{"compound": "Rb2LiRhBr6(11-20)", "space_group": "P-3m1", "system": "film thickness 14.5 Å", "method": "r2SCAN", "electron affinity χ [eV]": 4.50}
{"compound": "BiRhBr6", "system": "neutral bismuth vacancy in a sheet, 32-site supercell", "method": "PBEsol", "total magnetization of the cell [Bohr magnetons]": 3, "maximum local spin moment [Bohr magnetons]": 0.337}
{"compound": "Ni5Pt3Pd6Al2", "space_group": "C2", "method": "GAM", "degree of spin polarisation around E_F [%]": -51.97, "maximum local spin moment [Bohr magnetons]": 0.772}
{"compound": "pyrochlore In2Si2O7", "system": "niobium incorporated on the silicon sublattice, 1 out of 8", "method": "HSE06", "calculated largest gap near E_F [eV]": 3.061, "calculated energy of the lowest unoccupied state relative to the highest occupied state [eV]": 0.000}
{"compound": "Cd5S2SeTe2", "space_group": "Cm", "method": "HISS+SOC", "calculated bandgap [eV]": 1.50}
{"compound": "Ti2VCN2", "space_group": "I4/mmm", "system": "neutral C vacancy, 30-atom cell", "method": "PBEsol", "near-Fermi-level density of states (DOS, window half-width ≈ 0.4 eV) [states/eV per atom]": 0.442}
{"compound": "TiIrZn2", "space_group": "F-43m", "system": "(110) surface, 6.5 Å film", "method": "optB88-vdW", "remark": "doubtful: it includes the strain energy of another functional's geometry", "surface energy per unit area [J m⁻²]": 1.60}
{"compound": "Co6Al5Ge", "space_group": "Cmmm", "system": "copper incorporated on the cobalt sublattice (14-fold site), with 16.7% copper", "method": "HSE06", "near-Fermi-level density of states (DOS, window half-width ≈ 0.4 eV) [states/eV per atom]": 0.206, "degree of spin polarisation around E_F [%]": -2.07, "total magnetization of the cell [Bohr magnetons]": 4.555, "maximum local spin moment [Bohr magnetons]": 1.247}
{"compound": "Ca3TaN3(001)", "space_group": "Cmcm", "system": "film thickness 12.7 Å", "method": "PBEsol", "valence band maximum below the vacuum level [eV]": 3.21}
{"compound": "BaReF6(11-20)", "space_group": "R-3m", "system": "film thickness 3.7 Å", "method": "HISS", "calculated bandgap [eV]": 5.03}
{"compound": "NbWMo14", "space_group": "P4/mmm", "system": "neutral molybdenum vacancy (site 4 of 5), pure-element reservoirs, 32-atom supercell", "method": "r2SCAN", "E_form [eV]": 3.53}
{"compound": "ScCrAs2(11-20)", "space_group": "R-3m", "system": "film thickness 5.6 Å", "method": "PBEsol", "work function Φ [eV]": 4.30}